At the BEEF-vdW on rev-vdW-DF2 geometries level, an ordered monolayer of the thiol C2H6S (R-SH → RS* + ½ H2, R = ethyl) on bare Ta(110) surface (remark: not checked against measurements; a small difference, which magnifies errors) shows a ΔE_rxn per additional molecule for a coverage change from 3.72 to 4.35 nm⁻² (exothermic if negative) of -2.0 eV and a ΔE_rxn per additional molecule for a coverage change from 4.35 to 5.21 nm⁻² (exothermic if negative) of -1.4 eV. At the optB86b-vdW level, an antiparallel bilayer of GaS on H-MoTe2 in AbA BaaB stacking (atomic planes listed from the bottom, A/B/C for anions, layers strained to share one in-plane unit cell) (remark: not checked against measurements) shows a computed VBM–CBM gap of 1.1 eV. At the LDA level, the anatase polymorph of TiO2 (film orientation: (112), biaxial strain: -1%, space group: C2/c, axes: ideal anatase cell with a ≤ b, single domain, fixed strain, 0 K) (remark: the same calculation in r2SCAN+rVV10 missed its lab check) shows a ΔD/(ε0 ΔE) normal to the film between E = ±1 MV/cm of 49.0, an induced out-of-plane polarisation at a field of 1 MV/cm of 4.25 μC/cm2 and a stored energy density U (E = 1 MV/cm, out of plane) of 2.12 J/cm³. According to r2SCAN+rVV10, the reaction Ru(tmm)(CO)3 → Ru(tmm)(CO)2* + CO* (Ru(tmm)(CO)3 = tricarbonyl(trimethylenemethane)ruthenium) at a full inhibitor layer of aniline (bound by aniline → C6H6N* + ½ H2; 2.6 per nm²) on clean Mo(110) surface (lateral cell area: 1.54 nm²) (remark: not checked against measurements; the inhibitors move aside, over an unknown barrier) has a final-state energy with products adsorbed, relative to reactants at infinite separation of -0.23 eV. At the HSE06 level, F_ad on free-standing ML β-Sb shows a maximum stable defect charge q_max of 1 e and a smallest stable q (signed) of -1 e. At the ωB97X-D3(BJ) level, gaseous B(SiH3)⁻ (doublet, anion of: (silyl)boron) shows a charge on the B atom from Hirshfeld population analysis (HPA) of -0.59 e, a summed Hirshfeld charge of the atoms in the silyl ligand of -0.41 e, a spin population (Hirshfeld) of the boron atom of 0.73 and a sum of Hirshfeld atomic spin populations over the silyl ligand of 0.27. At the CCSD(T)//ωB97X-D3(BJ) level, the gas-phase dissociative electron attachment e⁻ + GeCl2I2 → GeCl2I + I⁻ (remark: not checked against measurements) shows an Eth (thermochemical, 0 K) of -0.51 eV. At the LDA level, Sn-substituted Pca2₁ ZrO2, 3.12% of cation sites (zero stress, single Zr31SnO64 SQS, homogeneous polarization switching via Pbcm, O ions crossing the cation planes) (remark: the same calculation in r2SCAN+rVV10 missed its lab check; real films switch at far lower fields) shows an Ec,int from the path's maximum slope, forward direction of 14.1 MV/cm and a backward-switching intrinsic Ec, from the steepest gradient of the energy–polarization path of 14.1 MV/cm.